{"compound": "CaBi2Se4", "space_group": "R-3m", "system": "temperature: 300, mass of: Bi, mass: 121.8", "method": "Boltzmann equation in r2SCAN+rVV10, with Bi's mass set to 121.8", "share of the lattice thermal conductivity that is tunnelling between modes at 300 K by the Boltzmann equation in r2SCAN, with one element's mass changed [%]": 5.06, "share of the heat-carrying phonons' scattering that is by four-phonon collisions at 300 K by the Boltzmann equation in r2SCAN, with one element's mass changed [%]": 8.2, "free path beyond which half of the heat is carried at 300 K by the Boltzmann equation in r2SCAN, with one element's mass changed [nm]": 22.4, "lattice thermal conductivity along a at 300 K by the Boltzmann equation in r2SCAN, with one element's mass changed [W/(m K)]": 3.66, "lattice thermal conductivity along b at 300 K by the Boltzmann equation in r2SCAN, with one element's mass changed [W/(m K)]": 3.66, "lattice thermal conductivity along c at 300 K by the Boltzmann equation in r2SCAN, with one element's mass changed [W/(m K)]": 0.98}
{"compound": "InGeSe3", "space_group": "P-31m", "system": "temperature: 300, mass of: In, mass: 209.0", "method": "Boltzmann equation in r2SCAN+rVV10, with In's mass set to 209", "share of the lattice thermal conductivity that is tunnelling between modes at 300 K by the Boltzmann equation in r2SCAN, with one element's mass changed [%]": 4.42, "share of the heat-carrying phonons' scattering that is by four-phonon collisions at 300 K by the Boltzmann equation in r2SCAN, with one element's mass changed [%]": 6.4, "free path beyond which half of the heat is carried at 300 K by the Boltzmann equation in r2SCAN, with one element's mass changed [nm]": 65.9, "lattice thermal conductivity along a at 300 K by the Boltzmann equation in r2SCAN, with one element's mass changed [W/(m K)]": 3.20, "lattice thermal conductivity along b at 300 K by the Boltzmann equation in r2SCAN, with one element's mass changed [W/(m K)]": 3.20, "lattice thermal conductivity along c at 300 K by the Boltzmann equation in r2SCAN, with one element's mass changed [W/(m K)]": 1.22}
{"compound": "silver(III) oxide (Ag2O3)", "space_group": "Fdd2", "system": "temperature: 300, grain: 20, mass of: O, mass: 108.0", "method": "Boltzmann equation in r2SCAN, with O's mass set to 108", "share of the lattice thermal conductivity that is tunnelling between modes at 300 K by the Boltzmann equation in r2SCAN, with one element's mass changed [%]": 2.52, "share of the heat-carrying phonons' scattering that is by four-phonon collisions at 300 K by the Boltzmann equation in r2SCAN, with one element's mass changed [%]": 5.1, "free path beyond which half of the heat is carried at 300 K by the Boltzmann equation in r2SCAN, with one element's mass changed [nm]": 73.5, "lattice thermal conductivity along a at 300 K by the Boltzmann equation in r2SCAN, with one element's mass changed [W/(m K)]": 9.83, "lattice thermal conductivity along b at 300 K by the Boltzmann equation in r2SCAN, with one element's mass changed [W/(m K)]": 9.28, "lattice thermal conductivity along c at 300 K by the Boltzmann equation in r2SCAN, with one element's mass changed [W/(m K)]": 5.13}
{"compound": "Cu2MgSiSeS3", "space_group": "Cm", "system": "temperature: 300, mass of: Mg, mass: 200.6", "method": "Boltzmann equation in r2SCAN, with Mg's mass set to 200.6", "share of the lattice thermal conductivity that is tunnelling between modes at 300 K by the Boltzmann equation in r2SCAN, with one element's mass changed [%]": 1.80, "share of the heat-carrying phonons' scattering that is by four-phonon collisions at 300 K by the Boltzmann equation in r2SCAN, with one element's mass changed [%]": 13.1, "free path beyond which half of the heat is carried at 300 K by the Boltzmann equation in r2SCAN, with one element's mass changed [nm]": 174.7, "lattice thermal conductivity along a at 300 K by the Boltzmann equation in r2SCAN, with one element's mass changed [W/(m K)]": 4.95, "lattice thermal conductivity along b at 300 K by the Boltzmann equation in r2SCAN, with one element's mass changed [W/(m K)]": 4.88, "lattice thermal conductivity along c at 300 K by the Boltzmann equation in r2SCAN, with one element's mass changed [W/(m K)]": 4.29}
{"compound": "ZnSiAsP", "space_group": "I212121", "system": "temperature: 300, mass of: As, mass: 31.0", "method": "Boltzmann equation in r2SCAN, with As's mass set to 31", "share of the lattice thermal conductivity that is tunnelling between modes at 300 K by the Boltzmann equation in r2SCAN, with one element's mass changed [%]": 0.47, "share of the heat-carrying phonons' scattering that is by four-phonon collisions at 300 K by the Boltzmann equation in r2SCAN, with one element's mass changed [%]": 6.4, "free path beyond which half of the heat is carried at 300 K by the Boltzmann equation in r2SCAN, with one element's mass changed [nm]": 504.3, "lattice thermal conductivity along a at 300 K by the Boltzmann equation in r2SCAN, with one element's mass changed [W/(m K)]": 22.23, "lattice thermal conductivity along b at 300 K by the Boltzmann equation in r2SCAN, with one element's mass changed [W/(m K)]": 22.20, "lattice thermal conductivity along c at 300 K by the Boltzmann equation in r2SCAN, with one element's mass changed [W/(m K)]": 23.81}
{"compound": "Ga2AlSb3", "space_group": "I-4m2", "system": "temperature: 300, mass of: Ga, mass: 114.8", "method": "Boltzmann equation in r2SCAN+rVV10, with Ga's mass set to 114.8", "share of the lattice thermal conductivity that is tunnelling between modes at 300 K by the Boltzmann equation in r2SCAN, with one element's mass changed [%]": 0.53, "share of the heat-carrying phonons' scattering that is by four-phonon collisions at 300 K by the Boltzmann equation in r2SCAN, with one element's mass changed [%]": 12.5, "free path beyond which half of the heat is carried at 300 K by the Boltzmann equation in r2SCAN, with one element's mass changed [nm]": 336.7, "lattice thermal conductivity along a at 300 K by the Boltzmann equation in r2SCAN, with one element's mass changed [W/(m K)]": 21.43, "lattice thermal conductivity along b at 300 K by the Boltzmann equation in r2SCAN, with one element's mass changed [W/(m K)]": 21.43, "lattice thermal conductivity along c at 300 K by the Boltzmann equation in r2SCAN, with one element's mass changed [W/(m K)]": 13.56}
{"compound": "Sr3TaAs3O", "space_group": "Pnma", "system": "temperature: 300, mass of: Ta, mass: 30.0", "method": "Boltzmann equation in r2SCAN, with Ta's mass set to 30", "share of the lattice thermal conductivity that is tunnelling between modes at 300 K by the Boltzmann equation in r2SCAN, with one element's mass changed [%]": 4.66, "share of the heat-carrying phonons' scattering that is by four-phonon collisions at 300 K by the Boltzmann equation in r2SCAN, with one element's mass changed [%]": 10.0, "free path beyond which half of the heat is carried at 300 K by the Boltzmann equation in r2SCAN, with one element's mass changed [nm]": 26.9, "lattice thermal conductivity along a at 300 K by the Boltzmann equation in r2SCAN, with one element's mass changed [W/(m K)]": 5.33, "lattice thermal conductivity along b at 300 K by the Boltzmann equation in r2SCAN, with one element's mass changed [W/(m K)]": 3.58, "lattice thermal conductivity along c at 300 K by the Boltzmann equation in r2SCAN, with one element's mass changed [W/(m K)]": 2.05}
{"compound": "clinoenstatite-type magnesium metagermanate", "system": "temperature: 300, mass of: Mg, mass: 112.4", "method": "Boltzmann equation in r2SCAN, with Mg's mass set to 112.4", "share of the lattice thermal conductivity that is tunnelling between modes at 300 K by the Boltzmann equation in r2SCAN, with one element's mass changed [%]": 4.00, "share of the heat-carrying phonons' scattering that is by four-phonon collisions at 300 K by the Boltzmann equation in r2SCAN, with one element's mass changed [%]": 4.0, "free path beyond which half of the heat is carried at 300 K by the Boltzmann equation in r2SCAN, with one element's mass changed [nm]": 94.8, "lattice thermal conductivity along a at 300 K by the Boltzmann equation in r2SCAN, with one element's mass changed [W/(m K)]": 7.87, "lattice thermal conductivity along b at 300 K by the Boltzmann equation in r2SCAN, with one element's mass changed [W/(m K)]": 8.77, "lattice thermal conductivity along c at 300 K by the Boltzmann equation in r2SCAN, with one element's mass changed [W/(m K)]": 10.41}
{"compound": "CuAlGeTe4", "space_group": "I-4", "system": "temperature: 300, mass of: Cu, mass: 200.6", "method": "Boltzmann equation in r2SCAN, with Cu's mass set to 200.6", "share of the lattice thermal conductivity that is tunnelling between modes at 300 K by the Boltzmann equation in r2SCAN, with one element's mass changed [%]": 1.22, "share of the heat-carrying phonons' scattering that is by four-phonon collisions at 300 K by the Boltzmann equation in r2SCAN, with one element's mass changed [%]": 7.7, "free path beyond which half of the heat is carried at 300 K by the Boltzmann equation in r2SCAN, with one element's mass changed [nm]": 115.6, "lattice thermal conductivity along a at 300 K by the Boltzmann equation in r2SCAN, with one element's mass changed [W/(m K)]": 3.27, "lattice thermal conductivity along b at 300 K by the Boltzmann equation in r2SCAN, with one element's mass changed [W/(m K)]": 3.27, "lattice thermal conductivity along c at 300 K by the Boltzmann equation in r2SCAN, with one element's mass changed [W/(m K)]": 3.04}
{"compound": "Zn3GaAlO6", "space_group": "R3m", "system": "temperature: 300, grain: 20, mass of: Ga, mass: 114.8", "method": "Boltzmann equation in r2SCAN, with Ga's mass set to 114.8", "share of the lattice thermal conductivity that is tunnelling between modes at 300 K by the Boltzmann equation in r2SCAN, with one element's mass changed [%]": 2.00, "share of the heat-carrying phonons' scattering that is by four-phonon collisions at 300 K by the Boltzmann equation in r2SCAN, with one element's mass changed [%]": 6.0, "free path beyond which half of the heat is carried at 300 K by the Boltzmann equation in r2SCAN, with one element's mass changed [nm]": 33.0, "lattice thermal conductivity along a at 300 K by the Boltzmann equation in r2SCAN, with one element's mass changed [W/(m K)]": 14.63, "lattice thermal conductivity along b at 300 K by the Boltzmann equation in r2SCAN, with one element's mass changed [W/(m K)]": 14.63, "lattice thermal conductivity along c at 300 K by the Boltzmann equation in r2SCAN, with one element's mass changed [W/(m K)]": 8.98}
{"compound": "GaAlSb2", "space_group": "P-4m2", "system": "temperature: 300, mass of: Ga, mass: 114.8", "method": "Boltzmann equation in r2SCAN+rVV10, with Ga's mass set to 114.8", "share of the lattice thermal conductivity that is tunnelling between modes at 300 K by the Boltzmann equation in r2SCAN, with one element's mass changed [%]": 0.00, "share of the heat-carrying phonons' scattering that is by four-phonon collisions at 300 K by the Boltzmann equation in r2SCAN, with one element's mass changed [%]": 14.0, "free path beyond which half of the heat is carried at 300 K by the Boltzmann equation in r2SCAN, with one element's mass changed [nm]": 246.1, "lattice thermal conductivity along a at 300 K by the Boltzmann equation in r2SCAN, with one element's mass changed [W/(m K)]": 23.74, "lattice thermal conductivity along b at 300 K by the Boltzmann equation in r2SCAN, with one element's mass changed [W/(m K)]": 23.74, "lattice thermal conductivity along c at 300 K by the Boltzmann equation in r2SCAN, with one element's mass changed [W/(m K)]": 20.24}
{"compound": "Cu2ZnSiTe2S2", "space_group": "Fmm2", "system": "temperature: 300, mass of: Te, mass: 32.1", "method": "Boltzmann equation in r2SCAN, with Te's mass set to 32.1", "share of the lattice thermal conductivity that is tunnelling between modes at 300 K by the Boltzmann equation in r2SCAN, with one element's mass changed [%]": 2.98, "share of the heat-carrying phonons' scattering that is by four-phonon collisions at 300 K by the Boltzmann equation in r2SCAN, with one element's mass changed [%]": 14.5, "free path beyond which half of the heat is carried at 300 K by the Boltzmann equation in r2SCAN, with one element's mass changed [nm]": 107.6, "lattice thermal conductivity along a at 300 K by the Boltzmann equation in r2SCAN, with one element's mass changed [W/(m K)]": 4.69, "lattice thermal conductivity along b at 300 K by the Boltzmann equation in r2SCAN, with one element's mass changed [W/(m K)]": 4.50, "lattice thermal conductivity along c at 300 K by the Boltzmann equation in r2SCAN, with one element's mass changed [W/(m K)]": 4.30}